## Mo3Ir (space group Pm-3n)
GGA-PBEsol results
mean atomic volume: 15.1 A^3/atom

## ScRhZrRuTe2 (space group R3m)
GGA-PBEsol results
density ρ: 8.13 g/cm³
ΔE vs. competing phases: 39 meV/atom

## LuBi3O6 (space group C222)
r²SCAN+U results
calculated min. direct gap: 0.16 eV

## Cs2Ba2Zn3P4(10-10) (space group P-3m1)
r²SCAN results
surface energy σ: 0.43 J/m²

## InTa2S4 (space group Pmm2)
r²SCAN results
mean atomic volume: 22.2 A^3/atom

## Hf3GaN (space group Cmcm), (010) surface
r²SCAN results
surface energy σ: 2.25 J/m²

## CsRb4Tl3Sn8O12 (space group R3)
r²SCAN results
calculated min. direct gap: 2.22 eV

## Nd2SiO5 (neodymium monosilicate) (space group C2/c), (10-1) face
r²SCAN results
surface energy σ: 1.04 J/m²

## K3Na2In4I9 (space group Immm)
r²SCAN+rVV10 results
mean atomic volume: 38.0 A^3/atom

## SrCa2WO6(11-20) (space group R3), atoms: as cut, against: GaN
r²SCAN results
semilocal ionization energy: 8.41 eV
semi-local DFT electron affinity (EA): 4.49 eV
electron injection barrier from GaN (non-hybrid DFT): -0.88 eV
hole injection barrier from GaN without a hybrid functional: 2.44 eV
limiting barrier height for carriers from GaN without a hybrid functional: -0.88 eV

## Cd3Zn4Al4Se12 (space group P1), neutral Cd vacancy
r²SCANh results
total magnetic moment change ΔM upon vacancy formation: 0.00 μ_B

## Cs6ScSb3 (space group P21/m)
r²SCAN+rVV10 results
formation enthalpy: -0.68 eV/atom